First-principles data

- (0001)-oriented wurtzite Zn0.67Mg0.33O between short-circuited aluminum-terminated RuAl(001) electrodes, 8 cation planes thick, ordered alloy with zigzag chains of the rarer cation, CsCl-type RuAl strained to fit the film, abrupt single-domain model, planes numbered from the interface P points away from: r2SCAN+rVV10 (remark: not checked against measurements; the electrode is strained by up to 5.9%) Bader charge averaged over the cations in cation plane 1 1.29 e, Bader charge averaged over the cations in cation plane 2 1.40 e, Bader charge averaged over the cations in cation plane 3 1.40 e, Bader charge averaged over the cations in cation plane 4 1.40 e, Bader charge averaged over the cations in cation plane 5 1.40 e, Bader charge averaged over the cations in cation plane 6 1.40 e
- capacitor stack at 0 V (film: wurtzite Zn0.67Mg0.33O (0001), both electrodes: Zr-terminated ZrB2 (0001)), 8 cation planes thick, ordered alloy with zigzag chains of the rarer cation, AlB2-type ZrB2 strained to fit the film, single domain, planes counted from the interface that the polarization points away from: r2SCAN+rVV10 (remark: not checked against measurements; an interface reacted) Bader charge averaged over the cations in cation plane 1 0.99 e, Bader charge averaged over the cations in cation plane 2 1.39 e, Bader charge averaged over the cations in cation plane 3 1.40 e, Bader charge averaged over the cations in cation plane 4 1.41 e, Bader charge averaged over the cations in cation plane 5 1.40 e, Bader charge averaged over the cations in cation plane 6 1.40 e
- FE KNbO3 (tetragonal, P4mm, (001) orientation) between the Co-terminated faces of two CoAl(001) electrodes shorted together, 16 cation planes thick, ending in NbO2 below and KO above, CsCl-type CoAl strained to fit the film, abrupt single-domain model, polarized toward the top interface, reached by spontaneous reversal from the opposite polarity, planes counted from the interface that the polarization points away from: r2SCAN+rVV10 (remark: not checked against measurements) Bader charge averaged over the cations in cation plane 1 2.55 e, Bader charge averaged over the cations in cation plane 2 0.84 e, Bader charge averaged over the cations in cation plane 3 2.85 e, Bader charge averaged over the cations in cation plane 4 0.83 e, Bader charge averaged over the cations in cation plane 5 2.86 e, Bader charge averaged over the cations in cation plane 6 0.83 e
- tetragonal P4mm BaTiO3 (001) grown on a SrO-terminated SrRuO3(001) bottom electrode and capped with an Ag(001) top electrode, in short circuit, 17 cation layers ending in TiO2, cubic perovskite SrRuO3 and fcc Ag coherently strained to the film, ideal abrupt interfaces, single-domain, P ↓, layers numbered downward from the top: r2SCAN+rVV10 (remark: not checked against measurements) Bader charge averaged over the cations in cation plane 1 2.22 e, Bader charge averaged over the cations in cation plane 2 1.57 e, Bader charge averaged over the cations in cation plane 3 2.28 e, Bader charge averaged over the cations in cation plane 4 1.56 e, Bader charge averaged over the cations in cation plane 5 2.29 e, Bader charge averaged over the cations in cation plane 6 1.56 e
- ferroelectric t-PbZr0.5Ti0.5O3(001) (P4mm) between (001)-oriented rhodium plates with no voltage across them, 17 cation planes thick, ending in PbO, ordered alloy, fcc Rh strained to fit the film, single domain, planes counted from the interface that the polarization points away from: r2SCAN+rVV10 (remark: not checked against measurements; the electrode is strained by up to 6.0%; an interface reacted) Bader charge averaged over the cations in cation plane 1 1.29 e, Bader charge averaged over the cations in cation plane 2 2.43 e, Bader charge averaged over the cations in cation plane 3 1.39 e, Bader charge averaged over the cations in cation plane 4 2.45 e, Bader charge averaged over the cations in cation plane 5 1.40 e, Bader charge averaged over the cations in cation plane 6 2.45 e
- FE PbTiO3 (tetragonal, P4mm, (001) orientation) between the Ni-terminated faces of two NiAl(001) electrodes shorted together, 16 cation planes thick, TiO2 bottom and PbO top terminations, NiAl electrodes in the CsCl structure coherently strained to the film, atomically sharp monodomain model, upward polarization (toward the top interface), layer index counted from the interface P points away from: r2SCAN+rVV10 (remark: not checked against measurements) Bader charge averaged over the cations in cation plane 1 2.22 e, Bader charge averaged over the cations in cation plane 2 1.43 e, Bader charge averaged over the cations in cation plane 3 2.29 e, Bader charge averaged over the cations in cation plane 4 1.43 e, Bader charge averaged over the cations in cation plane 5 2.29 e, Bader charge averaged over the cations in cation plane 6 1.43 e
- (111)-oriented polar orthorhombic ZrO2 (space group Pca2_1) between short-circuited (0001)-oriented ruthenium electrodes, 6 cation planes thick, hcp Ru strained to fit the film, abrupt single-domain model, polarization counted from cubic fluorite, with 1/2 F added for each outermost cation at its top interface, polarized away from the top interface, planes counted from the interface that the polarization points away from: r2SCAN+rVV10 (remark: not checked against measurements) Bader charge averaged over the cations in cation plane 1 2.68 e, Bader charge averaged over the cations in cation plane 2 2.68 e, Bader charge averaged over the cations in cation plane 3 2.68 e, Bader charge averaged over the cations in cation plane 4 2.68 e, Bader charge averaged over the cations in cation plane 5 2.68 e, Bader charge averaged over the cations in cation plane 6 2.52 e
- a shorted capacitor of polar (Pca21) HfO2 (001) between C-ended TiC(111) electrodes, 8 cation planes thick, rock-salt TiC strained to fit the film, single domain, polarization counted from cubic fluorite, planes counted from the interface that the polarization points away from: r2SCAN+rVV10 (remark: not checked against measurements; an electrode reconstructed; an interface reacted) Bader charge averaged over the cations in cation plane 1 2.53 e, Bader charge averaged over the cations in cation plane 2 2.65 e, Bader charge averaged over the cations in cation plane 3 2.65 e, Bader charge averaged over the cations in cation plane 4 2.65 e, Bader charge averaged over the cations in cation plane 5 2.65 e, Bader charge averaged over the cations in cation plane 6 2.65 e